According to r²SCAN, the (0001) surface of TaN (tantalum mononitride) (space group No. 189) (ε-phase structure, 17.5 Å slab, relaxed in the 1×1 cell, a cut that shares one atomic plane's atoms between the two sides, with N outermost on one side and Ta and N on the other, on the side cut with Ta and N outermost, for the Ta atom 1.25 Å below the outermost atom) (remark: r2SCAN probably overstates the clean faces' magnetism) has an outward displacement from the ideal bulk position of 0.06 Å, an in-plane displacement from the bulk position of 0.01 Å, a Bader effective charge Q of 1.76 e, a minimum Ta-N distance of 2.017 Å and a local magnetic moment of 0.00 μ_B.
At the r²SCAN level, the (0001) surface of SiC (silicon carbide) (space group No. 186) (6H polytype, 30.2 Å slab, relaxed in the 1×1 cell, cut between atomic planes 1.89 Å apart, with Si outermost on one side and C on the other, on the side cut with C outermost, for the C atom 2.37 Å below the outermost atom) (remark: may depend on the slab's thickness) shows an outward displacement from the ideal bulk position of -0.01 Å, an in-plane displacement from the bulk position of 0.00 Å, a Bader effective charge Q of -2.68 e, a minimum C-Si distance of 1.878 Å and a local magnetic moment of 0.10 μ_B.
According to GGA-PBEsol, a kink on the close-packed B-type step (triangular microfacet) on the (111) surface of Co (cobalt) (space group No. 225) (unreconstructed, from the vicinal (13 15 7) surface with kinks 8.6 Å apart and terraces 7.1 Å wide, for the Co atom with 6 neighbours within 2.94 Å) has an outward relaxation perpendicular to the vicinal surface relative to the bulk-terminated position of -0.15 Å, an average relative bond-length change Δd/d_bulk of -2.9 %, an ε_d − E_F (occupied states only) of -2.04 eV and a local magnetic moment of 1.88 μ_B.